Simulation summary

| compound | space group | theory | states at the Fermi level [per eV per atom] |
|---|---|---|---|
| AsP2 | C2/m, No. 12 | r2SCAN+rVV10 | 0.11 |
| FeIr6Ga | P4/mmm, No. 123 | r²SCAN | 0.90 |
| Sc4CoPd3 | P4/mmm | r²SCAN | 0.51 |
| FeRu2O6 | P42/mnm | r2SCAN+U | 0.20 |